Calculated properties

DFT (r2SCAN) run on W substituting for Al at the Σ3 (112)[1-10] symmetric tilt grain boundary in CsCl-type IrAl, one solute atom per 0.88 nm² (remark: not checked against measurements) finished: segregation energy from a substitutional site in bulk IrAl (negative if bound) (most stable site) = -1.53 eV
DFT (r2SCAN) run on amorphous In-Ga-Zn oxide (In:Ga:Zn = 1:3:6), O atom (bonded to 1 In, 1 Ga and 1 Zn; 2.72 Å from the defect) at interstitial H (charge -1; as H on metal; nearest metals Ga at 1.6 Å, Zn at 2.0 Å, Zn at 2.1 Å, Zn at 3.2 Å and Zn at 3.3 Å) (remark: such values missed their lab check; a learned potential made the glass; usually not the lowest form at this charge) finished: quadrupole coupling C_Q of ¹⁷O = 3.93 MHz, field-gradient asymmetry η = 0.58
r²SCAN+rVV10 run on thiophene adsorbed on bare Co(0001), coverage 1.19 per nm², intact (remark: at best metastable, as a reacted form is lower in r2SCAN+rVV10) finished: deformation energy of the surface = 0.22 eV, deformation energy of the adsorbate = 1.26 eV, interaction energy of the deformed adsorbate and surface = -3.25 eV, nonlocal dispersion term of the adsorption energy = -0.61 eV
PBE0-D3(BJ) run on gas-phase reaction Ru(EtCp)(dmpd) + H2O → Ru(EtCp)(OH) + Hdmpd, dmpd: 2,4-dimethylpentadienyl (remark: not checked against measurements) finished: reaction enthalpy at 298 K = 189.6 kJ/mol, reaction entropy at 298 K and 1 bar = 82 J/(mol K)
RPBE + dilute-defect thermodynamics run on ReAl₆ (Cmcm, No. 63), Vac_Al, site of multiplicity 8 and symmetry ..m (remark: the same calculation in r2SCAN missed its lab check on diffusion in compounds) finished: effective (Arrhenius) formation energy at 300 °C (stoichiometric crystal) = 2.06 eV, effective (Arrhenius) formation energy at 300 °C (0.2 at.% excess Al) = 2.23 eV, effective (Arrhenius) formation energy at 300 °C (0.2 at.% excess Re) = 1.80 eV
harmonic transition-state theory on RPBE//rev-vdW-DF2 run on CCCHCCHO* + O* → CCCHCCO* + OH* step on the (111) surface of Cu finished: log10 of the forward rate constant in s⁻¹ (200 °C, per site at unit coverages) = 2.3, log10 of the forward rate constant in s⁻¹ (300 °C, per site at unit coverages) = 4.4, log10 of the forward rate constant in s⁻¹ (400 °C, per site at unit coverages) = 5.8, log10 of the backward rate constant in s⁻¹ (300 °C, per site at unit coverages) = 1.0
DFT (r2SCAN) run on a-In-Zn-O (cation ratio In:Zn = 1:1), O atom (bonded to 1 In and 3 Zn; 2.44 Å from the defect) at interstitial H (charge -1; as H on metal; nearest metals Zn at 1.7 Å, In at 1.8 Å, Zn at 2.7 Å, Zn at 2.8 Å and Zn at 2.8 Å) (remark: such values missed their lab check; a learned potential made the glass; usually not the lowest form at this charge) finished: quadrupole coupling C_Q of ¹⁷O = -3.22 MHz, field-gradient asymmetry η = 0.69
RPBE ΔSCF on r²SCAN+rVV10 geometries run on Mo(110)-(2×1) with 0.5 ML of O in threefold hollow sites, C atom (bonded to 3 H and C) of intact adsorbed EtOH, coverage 0.89 per nm² (remark: not checked against measurements; the hole is probably overscreened in this small cell) finished: core-level C 1s binding-energy shift (relative to C bonded to 3 H and C in gaseous EtOH, after adding the adsorbate-free surface's work function) = 0.07 eV
LC-ωPBE-D3(BJ)/SMD//B3LYP-D4 run on the aqueous cleavage of the Ge-S bond of Ge(OH)3-SGeH3 (a cluster model of sulfur-passivated germanium) by H3PO4, 3 further explicit waters, etchant at 1 mol/L, associative path (remark: this method missed its lab check; the change with temperature is unreliable) finished: log10 of the Eyring rate per bond in s⁻¹ (80 °C, 1 mol/L of etchant) = -1.2, log10 of the Eyring rate per bond in s⁻¹ (160 °C, 1 mol/L of etchant) = -0.7
rev-vdW-DF2 run on CH₃CH₂CH adsorbed on Al-terminated γ-TiAl(110) finished: net Bader charge on the adsorbate = -1.46 e, work function change on adsorption (one adsorbate per 1.37 nm²) = -0.32 eV, highest harmonic wavenumber of the adsorbate = 3005 cm-1
DFT (PBEsol) run on wurtzite AlN (P63mc), Sr on Al's site, charge -1 finished: distance from Sr to N (the 3 nearest N) = 2.26 Å, stretching force constant between Sr and N (the 3 nearest N) = 9.6 eV/Å², distance from Sr to N (the 4th nearest N) = 2.34 Å, stretching force constant between Sr and N (the 4th nearest N) = 7.1 eV/Å²
ωB97X-D3(BJ) run on transition state of the gas-phase reaction MoOF4 + Si(OOH)(OSiH3)3 → Mo(OOSi(OSiH3)3)(OH)F4, singlet path; second reactant: a molecular model of a hydroperoxide; surface modeled: silica (remark: another of the model's groups binds in the highest saddle, which may lie too low) finished: H-O distance (breaking bond) = 1.32 Å, H-O Mayer bond order (breaking bond) = 0.37, Mo-O distance (forming bond) = 2.20 Å, Mo-O Mayer bond order (forming bond) = 0.53, H-O distance (forming bond) = 1.16 Å, H-O Mayer bond order (forming bond) = 0.55
TASK run on near-interfacial O_i defect in a SiO₂/Si₃N₄ stack, 0.5 Å into the amorphous Si3N4 from interface 1, bonded to 2 Si at charge +1, bonded to 2 Si at charge -2 (remark: one site in one model; shallow levels aren't counted; the defect moves or rebonds away from this site; its depth differs with its charge) finished: stable charge with the Fermi level at the VBM of amorphous Si3N4 = 0.00 e, stable charge with the Fermi level at the CBM of amorphous Si3N4 = -2 e
r²SCAN + spin-orbit coupling + Boltzmann transport with a constant mean free path run on full-Heusler InZrNi₂, r2SCAN structure (remark: not checked against measurements) finished: transverse orbital magnetoresistance Δρ/ρ (averaged over three axes, with field times mean free path at 100 T nm) = 1.5 %, transverse orbital magnetoresistance Δρ/ρ (averaged over three axes, with field times mean free path at 1000 T nm) = 43 %, longitudinal orbital magnetoresistance Δρ/ρ (averaged over three axes, with field times mean free path at 100 T nm) = 1.0 %, longitudinal orbital magnetoresistance Δρ/ρ (averaged over three axes, with field times mean free path at 1000 T nm) = 17 %
hybrid DFT (HSE06) run on ZrSiO4 (I41/amd), Ga on Zr's site (remark: the carriers may be the host's own; a charge may not be stable; the host's gap may be too narrow; not checked against measurements) finished: transition level above valence band (-1/-3) = 6.03 eV, transition level below conduction band (-1/-3) = 0.42 eV
scalar-relativistic ωB97M-V run on isolated neutral Ca–Ta diatomic system, lowest electronic state found, relative to the separate atoms (remark: not checked against measurements; lacks spin-orbit coupling, which matters here) finished: interaction energy (1.6 Å apart) = 11.67 eV, interaction energy (1.8 Å apart) = 5.120 eV, interaction energy (2 Å apart) = 2.587 eV, interaction energy (2.2 Å apart) = 1.295 eV, interaction energy (2.4 Å apart) = 0.507 eV
HISS + transition-state theory with r²SCAN prefactors run on vacant O site in low-density amorphous InGaZnO₄ (mass density 5.53 g/cm³), 168-atom sample no. 6 (remark: a learned potential made the glass; not checked against measurements) finished: log10 of the defect's diffusivity in cm²/s (charge +2, at 100 °C) = -23.6, log10 of the defect's diffusivity in cm²/s (charge +2, at 200 °C) = -19.0, log10 of the defect's diffusivity in cm²/s (charge +2, at 300 °C) = -16.0, log10 of the defect's diffusivity in cm²/s (charge +2, at 400 °C) = -13.9
a mean-field microkinetic model on r²SCAN+rVV10//rev-vdW-DF2 (worse than guessing on published processes) run on thermal ALD of NiAl on Al/Ni-terminated NiAl(110) from Ni(PF3)4, then AlH3(N(CH3)3), doses: 10 Pa for 2 s then 100 Pa for 10 s, with 5 s purges (remark: this model missed its lab check; no growth of NiAl, with solid AlN favoured; that may be false, as this functional puts deposition too far uphill; the co-reactant alone keeps depositing its own metal) finished: net Al growth per cycle (100 °C) = 0.96 atoms/nm², net Ni growth per cycle (100 °C) = 0.00 atoms/nm²
hybrid DFT (HSE06) run on diamond cubic Si (Fd3̄m, No. 227), vanadium at a substitutional site (remark: not converged with the cell's size; less sure for a partly filled d or f shell; this method missed its lab check) finished: transition level above valence band (0/-1) = 0.43 eV, transition level below conduction band (0/-1) = 0.71 eV
DFT (r2SCAN) run on 3C-SiC (F4̄3m, No. 216), Rh_Si, charge +1 finished: displacement of Rh from the lattice site = 0.00 Å
PBEsol ΔSCF on r²SCAN+rVV10 geometries run on bare rutile TiO2(110), Hf atom (in C6H18HfN3; bonded to 3 N, and to 3 O of the surface) of the adsorbed product of the step Hf(NMe2)4 → Hf(NMe2)3* + NMe2*, coverage 0.87 per nm² (remark: not checked against measurements; the product may have lower forms; less sure for a transition metal in a compound) finished: core-level Hf 4f7/2 binding-energy shift (relative to Hf bonded to 4 N in gaseous Hf(NMe2)4) = 1.37 eV
B2GP-PLYP-D3(BJ)//ωB97X-D3(BJ) run on gaseous SiH2(NSi2H6), name: (disilylamido)dihydridosilicon (remark: not checked against measurements) finished: vertical ionization energy = 7.70 eV, adiabatic ionization energy = 6.52 eV, vertical electron affinity = 0.74 eV, adiabatic electron affinity = 1.59 eV, anion vertical detachment energy = 2.43 eV
transition-state theory on optB88-vdW//r²SCAN+rVV10 (no better than guessing on published processes) run on bare Mo(110) versus amorphous Si₃N₄ with surface densities of 4.3 nm⁻² NH₂ and 4.3 nm⁻² NH, initial uptake of tricarbonyl(cycloheptatriene)molybdenum after the inhibitor (dimethylamino)trimethylsilane (100 Pa; a layer with a one-molecule gap in each cell wherever it stays), precursor at 10 Pa (remark: r2SCAN+rVV10 missed its lab check on sticking probabilities; first steps on ideal surfaces, not a film's selectivity; one patch of a glass that a learned potential made; the slab has a lower form; this approach missed its lab check on selectivity; uptake on Mo(110) may be too high) finished: log10 of the uptake rate on Mo(110) over that on Si3N4 (150 °C) = 12.3, log10 of the uptake rate on Mo(110) over that on Si3N4 (250 °C) = 11.0, log10 of the uptake rate on Mo(110) over that on Si3N4 (350 °C) = 10.1
PBE0-D3(BJ)//ωB97X-D3(BJ) run on gas-phase dissociative ionization e⁻ + HfPhCl3 → HfCl3⁺ + Ph + 2 e⁻ (remark: not checked against measurements) finished: thermochemical threshold energy at 0 K = 11.51 eV
DFT (r2SCAN) run on Ga vacancy near the interface of Al2O3 on GaN(0001), 4.2 Å into the GaN from interface 2, the N face, (000-1), of GaN against Al2O3, at a site bonded to 4 N (remark: one site in one model; the defect moves or rebonds away from this site; includes a wider rearrangement of the stack; not converged with the cell's size; an unsure charge correction; the same calculation in HSE06 missed its lab check) finished: effective correlation energy U (charge +3) = 1.00 eV
DFT-LDA run on rutile-structured TiO₂ with 1 lanthanum substituted for titanium and 1 interstitially incorporated hydrogen per 8 formula units, lowest arrangement found, stress-free, space group P1, the ideal rutile cell's axes a ≤ b (remark: not checked against measurements; the rutile cell is partly reconstructed; undoped rutile TiO2 comes out much too soft; includes local shifts around the defects) finished: mean polar displacement of Ti along a = 0.026 Å, mean polar displacement of Ti along b = 0.039 Å, mean polar displacement of Ti along c = 0.015 Å, ionic polarization from formal charges = 7.7 μC/cm²
r²SCAN + a Boltzmann size-effect model run on CrB-type CaSi (Cmcm, No. 63), (011) top surface, current in that plane and perpendicular to [100], single crystal with fully diffuse surfaces (remark: not checked against measurements; its bulk resistivity comes from a calculation that missed its lab check) finished: thin-film resistivity at 295 K (5 nm thick) = 124 μΩ cm, thin-film resistivity at 295 K (10 nm thick) = 93.7 μΩ cm, thin-film resistivity at 295 K (20 nm thick) = 76.8 μΩ cm
r²SCAN-D4//ωB97X-D3(BJ) run on gas-phase dissociation ZnCpEt → ZnCp + C2H5 (remark: not checked against measurements) finished: bond dissociation energy at 0 K = 2.59 eV
r²SCAN-D4//ωB97X-D3(BJ) run on gas-phase dissociation Si(nBu)F2 → Si(nBu)F + F (remark: not checked against measurements) finished: bond dissociation energy at 0 K = 5.48 eV
r²SCAN on HSE06 geometries run on alpha-quartz SiO₂ (P3₂21, No. 154), Oᵢ-Hf_Si complex, charge -1, spin 1/2, about C1 symmetry, nucleus: Si with 4 O at 1.59 to 1.63 Å, 2.96 Å from the atom with the most spin finished: net spin on the atom (in its Voronoi cell) = 0.000 electrons
DFT (r2SCAN) run on polar o-Hf₀.₅Zr₀.₅O₂ with 12.5% of the cations replaced by Ga and 3.12% of the O sites left vacant as compensation, (001) film at 0% biaxial strain, one quasi-random Hf14Zr14Ga4O62 cell, single domain, axis 1 the long one and 3 along the polarization as counted from fluorite (remark: not checked against measurements; the polar phase is strongly distorted) finished: piezoelectric constant e33 = -1.24 C/m², piezoelectric constant e31 = -1.59 C/m², piezoelectric constant e32 = -1.47 C/m², piezoelectric constant e15 = -0.20 C/m², piezoelectric constant e24 = 0.54 C/m²
RPBE run on adsorbed Cl monomer on the clean (001) surface of beta-Mo₂N (remark: the same calculation in r2SCAN+rVV10 missed its lab check on barriers) finished: hopping diffusion barrier in the easiest direction = 0.078 eV, hopping diffusion barrier in the second easiest direction = 0.139 eV